Computed values

Formula, Symmetry, Theory, Result
monoclinic La3Ni2Si4 (lanthanum nickel silicide), #12, r2SCAN, C11 155 GPa; C12 66.6 GPa; C13 53.0 GPa; C22 161 GPa; C23 67.4 GPa; C33 161 GPa
monoclinic CsRbK2Sb2O5, #8, r2SCAN, m*_DOS (electrons) 1.6 m0; effective density of states in the conduction band at room temperature 5.2e+19 cm^-3; splitting between the lowest and second-lowest conduction bands 0.15 eV; effective mass of holes 3.9 m0; hole density-of-states effective mass 5.2 m0; effective DOS N_v (T = 300 K) 3e+20 cm^-3
monoclinic RbUO3I, #11, r2SCAN shifted to the HSE06 gap + spin-orbit coupling, calculated absorption onset relative to the band gap 0.00 eV; direct absorption edge (α = 10 μm⁻¹) 2.47 eV; direct absorption coefficient at 589 nm 0.00 per μm; ideal solar conversion efficiency of a 0.5 micron thick PV cell without phonon-assisted absorption 18.2 %
RhGa12Al6, P-1, r2SCAN, avg. Bader charge (Rh) -3.31 e; avg. Bader charge (Ga) -0.31 e; avg. Bader charge (Al) 1.16 e